First-principles data

formula  system  theory  remark  log10(r/s⁻¹) per free site from the gas at 1 Torr and 100 °C  log10(r/s⁻¹) per free site from the gas at 1 Torr and 200 °C  log10(r/s⁻¹) per free site from the gas at 1 Torr and 300 °C  log10(r/s⁻¹) per free site from the gas at 1 Torr and 400 °C
α-cristobalite SiO2(101) with 4.9 single silanols per nm²  reaction O-SiCl3* + H2 → O-SiHCl2* + HCl (co-reactant's ligand exchange; following O-H* + SiCl4 → O-SiCl3* + HCl; the grafted Si is bonded to one O of the surface), 1.63 nm² cell  transition-state theory on rev-vdW-DF2//r²SCAN+rVV10  r2SCAN+rVV10 missed its lab check on barriers  -25.0  -18.8  -14.8  -12.0